GeSi3O8 (P3), +0.8% axial strain in the [0001] direction by LDA → harmonic mean of the directional hole effective masses 1.796 m_e